First-principles data

| Crystal | Space group | Case | Theory | Remark | Result |
|---|---|---|---|---|---|
| NaTbSe2 | R-3m | - | PBEsol+SOC | - | magnetization M 1.5 μB/atom |
| AgScS2 | I-42d | - | HSE06 hybrid DFT | - | theoretical VBM–CBM gap 2.9 eV |
| WAl5 | P6322 | - | AM05 | - | theoretical VBM–CBM gap 0.0 eV |
| AuAgKFrTe2 | No. 164 | SL with (m, n) = (2, 2) | GGA-PBEsol | - | B0 29 GPa |
| NbTaLu2O8 | No. 2 | SL with (m, n) = (2, 2) | GGA-PBEsol | - | E_form -3.2 eV atom⁻¹ |
| FePrGe2 | No. 63 | - | mBEEF | - | magnetization M 1.1 μB/atom |
| Al2ZnAg2Cu2Mn | No. 99 | SL with (m, n) = (1, 1) | PET-OMat-S (machine-learned potential) | - | E_form -0.1 eV atom⁻¹ |
| PtNiPd2Si2 | No. 115 | SL with (m, n) = (1, 1) | HSE06 hybrid DFT | - | E_form -0.8 eV atom⁻¹ |
| Nb2Mo4Co3Ru3 | Pmm2 | 1 + 1 superlattice | r2SCAN meta-GGA | doubtful: it includes the strain energy of another functional's geometry | E_form 0.2 eV atom⁻¹ |
| Ir3SiGe | P2/c | 2 + 2 superlattice | r²SCAN-L | - | DOS within ~0.4 eV of EF 0.240 states/eV per atom |
| Ag2B | No. 194 | - | HSE06 hybrid DFT | doubtful: it includes the strain energy of another functional's geometry | E_form 0.9 eV atom⁻¹ |
| CuCr3 | No. 223 | - | HSE06 hybrid DFT | doubtful: it includes the strain energy of another functional's geometry | E_form 1.2 eV atom⁻¹ |